Simulation summary

Compound & Space group & Theory & Remark & Enthalpy of mixing ΔH$_{mix}$ from the P42/mnm end members IrGa$_{3}$ and CoGa$_{3}$ [meV per atom] \\
\hline
CoIrGa$_{6}$ & Pmn2$_{1}$ & PBE & doubtful: it includes the strain energy of another functional's geometry & -5.662 \\